Within hybrid DFT (HSE06), the (110) surface of vacancy-ordered double perovskite Rb2PdBr6 (Fm-3m) (14.6 Å film) is found to have an average nearest-neighbor distance ⟨d_NN⟩ of 2.725 Å, a film thickness (nucleus to nucleus) of 14.57 Å and a minimum interatomic distance of 2.458 Å.
Within DFT (r2SCAN), a (001)-oriented surface of orthorhombic ScPdGa (Pnma, No. 62) (7.5 Å film) is found to have an average nearest-neighbor distance ⟨d_NN⟩ of 2.572 Å, a film thickness (nucleus to nucleus) of 6.334 Å and a minimum interatomic distance of 2.432 Å.
Within DFT (r2SCAN), a (101)-oriented surface of tetragonal NiAu₄Cu₅ (P4/mmm, No. 123) (11.0 Å film) is found to have an average nearest-neighbor distance ⟨d_NN⟩ of 2.544 Å, a film thickness (nucleus to nucleus) of 10.72 Å and a minimum interatomic distance of 2.406 Å.
A (101̄0)-oriented surface of rhombohedral BaIrRh₂In₄ (R3̄m, No. 166) (5.2 Å film) was studied in DFT (r2SCAN), where its average nearest-neighbor distance ⟨d_NN⟩ equals 2.731 Å, its film thickness (nucleus to nucleus) equals 5.872 Å and its minimum interatomic distance equals 2.594 Å.
A (110)-oriented surface of orthorhombic SrCuMnSe₃ (Cmcm, No. 63) (7.5 Å film) was studied in DFT (r2SCAN), where its average nearest-neighbor distance ⟨d_NN⟩ equals 2.500 Å, its film thickness (nucleus to nucleus) equals 6.924 Å and its minimum interatomic distance equals 2.289 Å.
A (100)-oriented surface of orthorhombic CaCuAl (Pnma, No. 62) (3.5 Å film) was studied in DFT (r2SCAN), where its average nearest-neighbor distance ⟨d_NN⟩ equals 2.577 Å, its film thickness (nucleus to nucleus) equals 2.040 Å and its minimum interatomic distance equals 2.449 Å.
The (001) surface of PdBiSe (P213) (12.8 Å film) was studied in DFT (r2SCAN), where its average nearest-neighbor distance ⟨d_NN⟩ equals 2.641 Å, its film thickness (nucleus to nucleus) equals 11.33 Å and its minimum interatomic distance equals 2.571 Å.
Within hybrid DFT (HSE06), a (100)-oriented surface of tetragonal Sc₂InN₃ (P4/nmm, No. 129) (9.6 Å film) is found to have an average nearest-neighbor distance ⟨d_NN⟩ of 2.157 Å, a film thickness (nucleus to nucleus) of 8.107 Å and a minimum interatomic distance of 2.089 Å.
A (001)-oriented surface of tetragonal CaMg₄Pd₂ (P4₂/mnm, No. 136) (6.6 Å film) was studied in DFT (r2SCAN), where its average nearest-neighbor distance ⟨d_NN⟩ equals 2.715 Å, its film thickness (nucleus to nucleus) equals 4.396 Å and its minimum interatomic distance equals 2.603 Å.
A (100) thin film of YRu₂GeSi (about 8 Å thick, with Fe for the outermost Ru) was studied in DFT-PBEsol, where its average nearest-neighbor distance ⟨d_NN⟩ equals 2.430 Å, its thickness excluding van der Waals radii equals 6.460 Å and its d_NN between a substituted site and the rest of the film equals 2.244 Å.
Within DFT (r2SCAN), the (110) surface of TiPdNiSn (F-43m) (11.0 Å film) is found to have an average nearest-neighbor distance ⟨d_NN⟩ of 2.610 Å, a film thickness (nucleus to nucleus) of 9.235 Å and a minimum interatomic distance of 2.507 Å.
The (010) surface of Ca2HfPbO6 (P21/c) (8.7 Å film) was studied in hybrid DFT (HSE06), where its average nearest-neighbor distance ⟨d_NN⟩ equals 2.084 Å, its film thickness (nucleus to nucleus) equals 7.722 Å and its minimum interatomic distance equals 1.932 Å.
Within DFT (r2SCAN), a (111)-oriented surface of cubic Sr₂Rh (Fm3̄m, No. 225) (8.3 Å film) is found to have an average nearest-neighbor distance ⟨d_NN⟩ of 3.159 Å, a film thickness (nucleus to nucleus) of 6.596 Å and a minimum interatomic distance of 3.136 Å.
Within DFT-PBEsol, a (100)-oriented surface of monoclinic Au₄Ag₃Sn₂ (C2/m, No. 12) (17.5 Å film) is found to have an average nearest-neighbor distance ⟨d_NN⟩ of 2.836 Å, a film thickness (nucleus to nucleus) of 15.98 Å and a minimum interatomic distance of 2.769 Å.
Within DFT (r2SCAN), a (100)-oriented surface of orthorhombic TiCoGe (Pnma, No. 62) (6.1 Å film) is found to have an average nearest-neighbor distance ⟨d_NN⟩ of 2.290 Å, a film thickness (nucleus to nucleus) of 5.138 Å and a minimum interatomic distance of 2.200 Å.
A (311)-oriented surface of cubic Pd₃In (Pm3̄m, No. 221) (4.8 Å film) was studied in DFT (r2SCAN), where its average nearest-neighbor distance ⟨d_NN⟩ equals 2.680 Å, its film thickness (nucleus to nucleus) equals 3.364 Å and its minimum interatomic distance equals 2.661 Å.
Within DFT (r2SCAN), a (010)-oriented surface of monoclinic InGaAsSb (Cm, No. 8) (10.8 Å film) is found to have an average nearest-neighbor distance ⟨d_NN⟩ of 2.554 Å, a film thickness (nucleus to nucleus) of 9.657 Å and a minimum interatomic distance of 2.428 Å.
A (100)-oriented surface of arsenopyrite-type RhP₂ (10.6 Å film) was studied in DFT (r2SCAN), where its average nearest-neighbor distance ⟨d_NN⟩ equals 2.221 Å, its film thickness (nucleus to nucleus) equals 8.684 Å and its minimum interatomic distance equals 2.168 Å.
The (100) surface of FeIrPt6 (I4/mmm) (5.8 Å film) was studied in DFT-PBEsol, where its average nearest-neighbor distance ⟨d_NN⟩ equals 2.654 Å, its film thickness (nucleus to nucleus) equals 3.804 Å and its minimum interatomic distance equals 2.607 Å.
A (010)-oriented surface of monoclinic LaSbP₂ (Cm, No. 8) (7.9 Å film) was studied in DFT (r2SCAN), where its average nearest-neighbor distance ⟨d_NN⟩ equals 2.615 Å and its film thickness (nucleus to nucleus) equals 6.631 Å.
Within DFT (r2SCAN), a (100)-oriented surface of tetragonal MoPtNi₂ (I4/mmm, No. 139) (7.5 Å film) is found to have an average nearest-neighbor distance ⟨d_NN⟩ of 2.501 Å, a film thickness (nucleus to nucleus) of 5.736 Å and a minimum interatomic distance of 2.474 Å.
Within DFT-PBEsol, a (100)-oriented surface of tetragonal SrAu₂Ag₂ (I4/mmm, No. 139) (4.1 Å film) is found to have an average nearest-neighbor distance ⟨d_NN⟩ of 2.774 Å, a film thickness (nucleus to nucleus) of 2.191 Å and a minimum interatomic distance of 2.678 Å.
A (010)-oriented surface of monoclinic SrCuInS₃ (P2₁/m, No. 11) (7.8 Å film) was studied in DFT (r2SCAN), where its average nearest-neighbor distance ⟨d_NN⟩ equals 2.419 Å, its film thickness (nucleus to nucleus) equals 8.218 Å and its minimum interatomic distance equals 2.135 Å.
A (110)-oriented surface of tetragonal Zr₅TaZn₄ (P4/mmm, No. 123) (9.4 Å film) was studied in DFT (r2SCAN), where its average nearest-neighbor distance ⟨d_NN⟩ equals 2.824 Å, its film thickness (nucleus to nucleus) equals 7.393 Å and its minimum interatomic distance equals 2.766 Å.